First-principles data

the PdNi(001) surface (C2/m, #12) (film thickness 17.3 Å) was studied in EAM (force field), where its surface energy per unit area equals 1.8 J m-2.
Within DFT (PBE), AuSbO4 (C2/c, #15) is found to have a density of 6.092 g/cm³, a mean NN distance of 1.984 Å, an a of 8.759 Å, a b-axis length of 7.215 Å, a c-axis lattice parameter of 6.615 Å and a β angle of the conventional unit cell of 93.54 degrees.
the WRuO4(100) surface (Cmmm, #65) (film thickness 13.5 Å) was studied in PET-MAD-S 1.6 (machine-learned potential), where its surface energy per unit area equals 1.5 J m-2.
Within PBE+D3(BJ), a neutral Sb vacancy (site 1 of 4) in Sb4STe5 (P1) (30-atom cell, from the pure elements) is found to have a formation energy E_f of 1.5 eV.
The (10-10) surface of hcp Ni (P63/mmc) (17.2 Å film) was studied in DFT (r2SCAN) (remark: doubtful: it includes the strain energy of another functional's geometry), where its surface energy per unit area equals 2.1 J m-2. Experimentally, Ni (Fm-3m) has a mean surface energy of 2.28 J/m².
the IrCu(11-20) surface (R-3m, #166) (film thickness 6.7 Å) was studied in DFT (r2SCAN), where its work function φ equals 4.7 eV.
A sheet of Hg3AsSe3SI (P63mc) (2 layers) was studied in PBE+D3(BJ) (remark: doubtful), where its CBM depth below vacuum equals 4.0 eV.
Within PBE+D3, the ordered Ga0.5Al0.5Bi(11-20) surface (P3m1, #156) (film thickness 8.9 Å) (remark: doubtful: it includes the strain energy of another functional's geometry) is found to have a surface energy per unit area of 0.5 J m-2.
Within DFT-LDA, an isolated sheet of ordered W0.5Mo0.5O3 (Amm2, #38) (layer number N = 1) (remark: doubtful: it includes the strain energy of another functional's geometry) is found to have a formation enthalpy of -2.3 eV atom⁻¹.
Within revPBE, ordered PdGe0.5Si0.5 (Pmn21, #31) (remark: doubtful: it includes the strain energy of another functional's geometry) is found to have a formation enthalpy of -0.4 eV atom⁻¹.
WMoO4 (P-6m2) was studied in PBE+D3(BJ), where its formation enthalpy equals -1.9 eV atom⁻¹.
A zinc-on-gallium substitution (Zn_Ga) in InGaO3 (R3c, #161) (12.5% Zn doping) was studied in DFT (PBEsol), where its a equals 5.270 Å, its c-axis lattice parameter equals 13.85 Å, its average bond length at the dopant site (6 nearest neighbors) equals 2.095 Å and its per-atom volume change ΔV/V0 equals 0.694 %.
the ordered Ga0.2Al0.8P(100) surface (I-4m2, #119) (film thickness 7.8 Å) was studied in DFT (PBE), where its mean NN distance equals 2.348 Å, its film thickness t from the outermost nuclear positions equals 6.312 Å and its shortest interatomic distance equals 2.334 Å.
Within PET-OMAD-S (machine-learned potential), Cu substituting for Pt in Mo6IrPt (Pm-3) (1 in 4) is found to have a substitution energy of 0.9 eV.
Within vdW-DF-cx, an isolated sheet of Hg2PI (R3m, #160) (layer number N = 1) is found to have a cleaving energy of 0.4 J m-2.
A sheet of InS (P63/mmc) (1 layer) was studied in PET-MAD-S 1.6+D3(BJ) (machine-learned potential), where its cleaving energy equals 0.3 J m-2.